{"compound": "Nb2Ti3C5", "space_group": "R-3m", "system": "neutral vacant C site (site 2 of 3), pure-element reservoirs, 40-atom supercell", "method": "HSE", "remark": "doubtful: it includes the strain energy of another functional's geometry", "defect formation enthalpy ΔHf [eV]": 0.69}
{"compound": "BeCdSnPbAs4", "space_group": "C2", "method": "r²SCAN", "formation energy referenced to the I-4 phases of BeCdSn2As4 and BeCdPb2As4 [meV per atom]": 7.403}
{"compound": "TiAl5", "space_group": "C2/m", "system": "(100) facet, film thickness 11.7 Å", "method": "MACE-MPA-0 (machine-learned potential)", "specific surface energy [J/m²]": 1.09}
{"compound": "SnSiO4", "space_group": "Cmmm", "system": "S-on-O substitution (3-fold site), 1-in-16 replacement", "method": "r²SCAN", "a-axis length [Å]": 6.109, "b [Å]": 6.707, "cell parameter along the c axis [Å]": 3.161, "average distance from the impurity site to its closest neighbour [Å]": 2.143, "ΔV_atom/V_atom [%]": 9.541}
{"compound": "TiAuAl", "space_group": "P63/mmc", "method": "PBEsol+DMFT", "calculated bandgap [eV]": 0.00}
{"compound": "antiperovskite Rb3AuO", "system": "N-on-O substitution, 1-in-7 replacement", "method": "r²SCAN", "ΔE_sub [eV]": 4.96}
{"compound": "SrNi2Sb2", "space_group": "P4/nmm", "system": "(100) surface, 4.5 Å film", "method": "HSE", "remark": "doubtful: it includes the strain energy of another functional's geometry", "specific surface energy [J/m²]": 0.70}
{"compound": "ZrCo4Cu", "space_group": "F-43m", "system": "Au-on-Cu substitution, 1-in-4 replacement", "method": "PBEsol+DMFT", "maximum long-time d-shell magnetic moment in the paramagnetic phase [Bohr magnetons]": 0.607, "largest instantaneous d-electron local moment [Bohr magnetons]": 1.537}
{"compound": "YAgSSe", "space_group": "P21", "method": "r²SCAN", "calculated width of the largest electronic gap close to EF [eV]": 1.426, "calculated HOMO-LUMO gap [eV]": 1.426}
{"compound": "Ag5In", "space_group": "R3m", "system": "Sn substituting for In, 1 in 4", "method": "HSE", "ΔE_sub [eV]": 0.28}
{"compound": "Hf3Zr2TiN6", "space_group": "P-3m1", "system": "O-on-N substitution (site 2 of 3), 1-in-24 replacement", "method": "r²SCAN", "density of states N(E) averaged over approximately EF ± 0.4 eV [states/eV per atom]": 0.317}
{"compound": "YbZnPb", "space_group": "P63mc", "system": "(10-10) facet, film thickness 16.3 Å", "method": "GGA-PBEsol", "vacuum work function [eV]": 4.33}
{"compound": "TaMoSi", "space_group": "P-62m", "system": "(10-10) facet, film thickness 6.0 Å", "method": "HSE", "remark": "doubtful: it includes the strain energy of another functional's geometry", "specific surface energy [J/m²]": 3.05}
{"compound": "HfTi4NbN6", "space_group": "P3m1", "method": "DFT-LDA", "density of states N(E) averaged over approximately EF ± 0.4 eV [states/eV per atom]": 0.414}
{"compound": "orthorhombic CaTiO3", "system": "Ce-on-Ca substitution, 1-in-8 replacement", "method": "GGA-PBEsol", "ΔE_sub [eV]": -0.54}
{"compound": "Y6ScAlN8", "space_group": "R-3m", "system": "neutral Cu interstitial, 48-atom cell", "method": "DFT-LDA", "calculated HOMO-LUMO gap [eV]": 0.000}
{"compound": "CdZn3S4", "space_group": "R3m", "system": "(11-20) facet, film thickness 5.8 Å", "method": "r²SCAN", "electron affinity [eV]": 3.54}
{"compound": "La4PdAg3", "space_group": "Pmm2", "system": "neutral La interstitial, 32-atom cell, from the pure elements", "method": "PET-OMat-S (machine-learned potential)", "defect formation enthalpy ΔHf [eV]": 1.53}
{"compound": "Y8GeAs4S3", "space_group": "R-3m", "system": "neutral vacant S site, pure-element reservoirs, 32-atom supercell", "method": "DFT-LDA", "remark": "doubtful: it includes the strain energy of another functional's geometry", "defect formation enthalpy ΔHf [eV]": 5.16}
{"compound": "CaPS3", "space_group": "R-3", "system": "2D sheet, 4-layer stack", "method": "r²SCAN+D3(BJ)", "average electron effective mass [m0]": 0.63}
{"compound": "Co2VSiGe", "space_group": "Cmcm", "method": "PET-OMat-S (machine-learned potential)", "isotropic shear modulus μ (Hill approximation) [GPa]": 32.85, "VRH Young's modulus [GPa]": 92.53, "frequency of the highest optical mode at Γ in the computed cell [cm-1]": 479.6, "formation energy referenced to the I4/mmm phases of Co2VSi2 and Co2VGe2 [meV per atom]": 4.795, "Poisson's ratio (Voigt–Reuss–Hill average)": 0.408, "polycrystalline longitudinal sound velocity [km/s]": 5.573}
{"compound": "MoSi5C6", "space_group": "P3m1", "system": "Ga-on-Si substitution (site 4 of 5), 1-in-20 replacement", "method": "HSE", "density of states N(E) averaged over approximately EF ± 0.4 eV [states/eV per atom]": 0.124}
{"compound": "MgIrP", "space_group": "P31m", "system": "neutral vacant P site (next to 6 Ir and 3 Mg), pure-element reservoirs, 27-atom supercell", "method": "GGA-PBEsol", "defect formation enthalpy ΔHf [eV]": 0.16}
{"compound": "YC", "space_group": "C2/m", "system": "(010) surface, 8.7 Å film", "method": "r²SCAN", "specific surface energy [J/m²]": 1.51}
{"compound": "HfZr3S6", "space_group": "C2/m", "system": "C-on-S substitution (site 2 of 2), 1-in-18 replacement", "method": "r²SCAN", "remark": "doubtful: the cells may differ in a second way, such as a distortion that only some of them made, so their differences needn't come from the stated change", "ΔE_sub [eV]": 2.57}
{"compound": "Sr4SnO6", "space_group": "R-3c", "method": "r²SCAN", "average electron effective mass [m0]": 0.36}
{"compound": "CdAlCl4", "space_group": "P-1", "system": "2D sheet, 1L", "method": "r²SCAN+rVV10", "ionization energy [eV]": 6.72}
{"compound": "LaAuAs", "space_group": "P3m1", "system": "(11-20) facet, film thickness 4.4 Å", "method": "HISS", "remark": "doubtful", "density of states N(E) averaged over approximately EF ± 0.2 eV [states/eV per atom]": 0.556}
{"compound": "PtPdAgGa", "space_group": "P4mm", "system": "Zn-on-Pt substitution, 25% Zn doping", "method": "r²SCAN", "a-axis length [Å]": 2.919, "cell parameter along the c axis [Å]": 7.194, "⟨dNN⟩ (dopant site, 13-fold coordination) [Å]": 2.873, "ΔV_atom/V_atom [%]": 0.202}
{"compound": "Co2N", "system": "(100)-cut slab, about 8 Å thick, with iridium in place of the outermost cobalt", "method": "GGA-PBEsol", "vacuum work function [eV]": 5.29}
{"compound": "Y6CoI10", "space_group": "P-1", "method": "GGA-PBEsol", "remark": "doubtful: the moment doesn't fit the electron count, so bands are partly filled on this k-mesh", "highest spin magnetic moment among all atomic sites [Bohr magnetons]": 0.053}
{"compound": "NpAl4", "space_group": "C2/c", "system": "Zn-on-Al substitution (12-fold site), 1-in-24 replacement", "method": "DFT-LDA", "remark": "not the ground state", "density of states N(E) averaged over approximately EF ± 0.4 eV [states/eV per atom]": 1.539, "spin polarization near the Fermi level [%]": 67.95, "total spin moment per cell [Bohr magnetons]": 24.26, "highest spin magnetic moment among all atomic sites [Bohr magnetons]": 3.412}